Simulation summary

Formula & Symmetry & System & Method & Result \\
\hline
AlCsHgTe$_{3}$ & No. 14 & (010) surface & r2SCAN meta-GGA & surface energy 0.08 J/m2 \\
VP2O7 & P21/c & - & r2SCAN meta-GGA & E$_{form}$ -2.43 eV per atom \\
SmWO3N & P-1 & - & the Bethe-Salpeter equation (on r2SCAN's bands) & Bethe-Salpeter binding energy E$_{b}$ of the first singlet exciton 0.791 eV; splitting between the lowest singlet and the lowest bright exciton 414 meV; energy difference ΔE between the first non-dark singlet state and the lowest singlet state 129 meV; total oscillator strength of the lowest bright exciton 0.28 per nm³; lowest bright exciton oscillator strength for optimally polarised light 0.8 per nm³; singlet–triplet energy gap ΔE$_{ST}$ 253.0 meV \\
Al$_{4}$BaO$_{8}$Pb & No. 40 & - & DD-RSH-CAM with spin-orbit coupling & calculated bandgap 6.91 eV \\